First-principles data

crystal, symmetry, case, theory, remark, result
GaAl3P4, Pmm2, under -0.75% of biaxial strain in the (100) plane ({110} on the underlying cubic axes), evGW0@r²SCAN, -, calculated largest energy gap near the Fermi level 2.248 eV; calculated HOMO-LUMO gap 2.248 eV
Ba3Au4, Immm, "(010) surface, 11.7 Å film", r2SCAN meta-GGA, -, specific surface energy 0.6 J/m2
rock-salt ScS, Fm-3m, "Hf substituting for Sc, 1 in 16", r²SCAN+SOC, -, "near-Fermi-level density of states (DOS, window half-width ≈ 0.4 eV) 0.542 states/eV per atom"
MoVPt2Se8, P2, "two-dimensional crystal, 2-layer", rVV10, -, valence band maximum below the vacuum level 5.0 eV
Zn2SSe, Pmc21, "neutral vacant Se site (site 2 of 2), relative to the pure elements, supercell of 32 atoms", PET-OMat-S (machine-learned potential), -, defect formation energy 3.2 eV
RbAgSiF6, P312, "neutral native F interstitial, cell size N_atoms = 27", HSE06 hybrid DFT, -, calculated largest energy gap near the Fermi level 3.954 eV; calculated HOMO-LUMO gap 1.733 eV; M_tot per cell 1 μ_B; largest local magnetic moment (spin contribution) 0.320 μ_B
Bi2SbTe4, Imma, -, AM05, doubtful: it includes the strain energy of another functional's geometry, ΔE_mix vs. Cmmm Bi3Te4 and Cmmm Sb3Te4 -0.867 meV/atom
InGa5Al2N8, P-4m2, "neutral vacant N site (next to 1 Al, 2 Ga and 1 In), relative to the pure elements, supercell of 32 atoms", PET-OMAD-S (machine-learned potential), -, defect formation energy 2.4 eV
ZrMn6AlIn4Sn, P-6m2, -, r2SCAN meta-GGA, -, "near-Fermi-level density of states (DOS, window half-width ≈ 0.4 eV) 0.591 states/eV per atom; spin polarization ratio near the Fermi energy -32.77 %; largest local magnetic moment (spin contribution) 3.718 μ_B; ΔE_mix vs. P-6m2 ZrMn6AlSn5 and P-6m2 ZrMn6AlIn5 14.20 meV/atom"
La2Au2Al, P4/mbm, -, SevenNet-l3i5 (machine-learned potential), doubtful: it relaxed to a cell whose proportions differ from the given one's by over 8%, elastic constant C44 17.40 GPa; Poisson's ratio (Hill) 0.437; isotropic aggregate VP 2.790 km s⁻¹; polycrystalline shear wave velocity 0.931 km s⁻¹; Debye temperature from elastic wave velocities 106.6 K
Rh2O3(II)-type Fe2O3, Pbcn, "(100) surface, 3.4 Å film", HSE06 hybrid DFT, -, largest local magnetic moment (spin contribution) 4.028 μ_B
ScCuSe2, P3m1, "Cd dopant on a Cu site, substituted fraction x = 1/9", r2SCAN meta-GGA, -, unit-cell parameter a 3.923 Å; lattice parameter c 6.409 Å; avg. dopant–NN distance (4 neighbors) 2.591 Å; relative change in volume per atom 2.142 %
CdHgTe2(11-20), P3m1, 11.5 Å thick film, r²SCAN+rVV10, -, EA 4.2 eV
Co, Fm-3m, "Sb substituting for Co, 1 in 27", PET-OMat-S (machine-learned potential), -, energy of substitution 0.5 eV
Cd4MnSe4Te, I-4, "neutral vacant Se site, cell size N_atoms = 30", HSE06 hybrid DFT, -, average outward displacement of the defect's nearest neighbors -0.275 Å; maximum displacement of a host atom from its unrelaxed position 0.659 Å
CaLa13Zr2, Amm2, middle one of the dopant pairs, HSE06 hybrid DFT, -, "near-Fermi-level density of states (DOS, window half-width ≈ 0.4 eV) 1.225 states/eV per atom"
CsNa2Bi, P-3m1, "Te dopant on a Bi site, substituted fraction x = 1/8", r²SCAN+SOC, doubtful: it includes the strain energy of another functional's geometry, energy of substitution -1.3 eV
ZrTiTe4, P2/m, "Ca dopant on a Ti site, substituted fraction x = 1/4", HSE06 hybrid DFT, -, "near-Fermi-level density of states (DOS, window half-width ≈ 0.4 eV) 0.231 states/eV per atom"
Pt3PdNi4(1 1 0), P4mm, 9.5 Å thick film, DFT (PBEsol), -, mean distance to the closest neighbouring atom 2.501 Å; height difference between the highest and lowest nuclei in the film 7.696 Å; shortest interatomic distance d_min 2.322 Å
Ca2LaN2, R-3m, "neutral vacant La site, cell size N_atoms = 35", HISS, -, "near-Fermi-level density of states (DOS, window half-width ≈ 0.4 eV) 0.147 states/eV per atom"
Ni2Cu3Al3, P-62m, "neutral C interstitial, 24-atom cell, from the pure elements", HSE06 hybrid DFT, doubtful: it includes the strain energy of another functional's geometry, defect formation energy 2.8 eV
Ti3Pd2Al2, R-3m, "neutral Pd-on-Ti antisite (next to 6 Al, 4 Pd and 4 Ti), 28-atom cell", r²SCAN+D3(BJ), -, "near-Fermi-level density of states (DOS, window half-width ≈ 0.4 eV) 0.556 states/eV per atom; spin polarization ratio near the Fermi energy 17.35 %; M_tot per cell 12.15 μ_B; largest local magnetic moment (spin contribution) 1.212 μ_B"
MgYNiCu, F-43m, "neutral Mg antisite on the Cu site, cell size N_atoms = 32", sX-LDA, -, "near-Fermi-level density of states (DOS, window half-width ≈ 0.4 eV) 0.571 states/eV per atom"
BaPt3As, C2/c, "Au dopant on a Pt site (9-fold site), substituted fraction x = 1/18", DFT (PBEsol), -, "near-Fermi-level density of states (DOS, window half-width ≈ 0.4 eV) 0.469 states/eV per atom"
Au2Ga5, -, "(001) film, about 10 Å thick (on the ordered crystal's own axes), with Hg for the outermost Au", HSE06 hybrid DFT, -, "near-Fermi-level density of states (DOS, window half-width ≈ 0.2 eV) 0.295 states/eV per atom"
TiCuAl2(11-20), R-3m, 7.1 Å thick film, DFT (PBEsol), -, "near-Fermi-level density of states (DOS, window half-width ≈ 0.2 eV) 0.807 states/eV per atom"
Rb2NaAs(10-10), P63/mmc, 9.3 Å thick film, r2SCAN meta-GGA, -, specific surface energy 0.4 J/m2
Hf2ZrW3N6, P3, -, BEEF-vdW, -, formation enthalpy -0.9 eV/atom
CaPdAgSi2, I-4m2, "(100) surface, 4.2 Å film", rMS-RPBEl, doubtful, "near-Fermi-level density of states (DOS, window half-width ≈ 0.2 eV) 0.400 states/eV per atom"
Ta2NbP3, -, "film, in (10-10) orientation,, ~10 Å slab cut parallel to the {11-20} planes of the hexagonal parent structure", optB88-vdW, -, calculated energy gap 0.0 eV
Y2NiZnO6, R-3, "(11-20) surface, 5.4 Å film", DFT-LDA, -, EA 6.0 eV
Ga5AlAs4Sb2, Pmm2, "neutral As vacancy (site 2 of 4), 24-atom cell", vdW-DF-C09, -, calculated HOMO-LUMO gap 0.000 eV